[LDA] Na4Au2PSb [Amm2, #38]: V/N = 22.0 Å³/atom
[r2SCAN+D3(BJ)-ATM] Ba4Pt [Pm-3m, #221]: V/N = 50.9 Å³/atom
[BEEF-vdW] BaSrPd2Al4 [Amm2]: V/N = 23.9 Å³/atom
[vdW-DF-cx] CaO2 [Pna21], -1% biaxial strain in the (001) plane: V/N = 12.2 Å³/atom